DFT results

With DFT-r2SCAN, we obtain for Nb6Mn6BeSi3As2 [P321] a net spin moment of 0.00 μB per atom. Calculations on Mn₃O₆S [#146] with r²SCAN+U yield a mean atomic volume of 14.7 Å^3/atom. With DFT-r2SCAN, we obtain for O₆PtSi₂ [#139] a heat of formation of -1.93 eV/atom. Calculations on CuHfO₃ [#194] with DFT-r2SCAN (remark: the magnetic order is undecided) yield a max. atomic moment of 0.08 Bohr magnetons, a saturation magnetization of 0.02 T, an absolute value of the spin polarization at E_F of 34 % and a ferromagnetic stabilization energy relative to the lowest competing magnetic order of 2 meV per magnetic atom. Calculations on F₂NbTe [#63] with r²SCAN+rVV10 yield a mean atomic volume of 17.3 Å^3/atom. With r²SCAN with spin-orbit coupling in second variation, we obtain for Co₁₉IrY₄ [#38] an orbital magnetic moment of the most magnetic atom (r2SCAN) of 0.082 Bohr magnetons. With DFT-r2SCAN, we obtain for C₃Re₂Ta₃ [#139] a mean atomic volume of 12.1 Å^3/atom. With DFT-r2SCAN, we obtain for O₆SSr₃ [#14] a net spin moment of 0.00 μB per atom.